Simulation summary

When the (110) surface of Heusler NbRu2Al (thickness t = 8.6 Å) is calculated with DFT-LDA, the surface energy is 2.90 J/m2.

Measurements on undoped CaF2 (Fm-3m) find a band gap of 11.8 eV (indirect). When S_F in alpha-calcium fluoride (substitution level 1/32) is calculated with r2SCAN0+D4, the theoretical widest gap near the Fermi level is 6.200 eV, the theoretical gap between filled and empty levels is 0.000 eV, the net spin moment of the cell is 1 μB and the largest spin moment on one atom is 0.649 μB.

When Ga_Sn in zirconium tin selenide ZrSnSe4 (P-3m1) (substitution level 1/4) is calculated with HSE06 hybrid DFT (remark: doubtful), the net spin moment of the cell is 0.499 μB and the largest spin moment on one atom is 0.063 μB.

When the (10-10) surface of InGa5P3As3 (P31m) (thickness t = 18.1 Å) is calculated with PW91 (remark: doubtful: it includes the strain energy of another functional's geometry), the surface energy is 0.50 J/m2.